Q: What does DFT-PBE give for a (10-10)-cut slab of Pd (approximately 14 Å thick)?
A: The lattice constant a is 2.766 Å, the lattice constant b is 4.641 Å, the mean distance to the nearest neighbour is 2.730 Å and the height between the outermost atoms is 12.29 Å.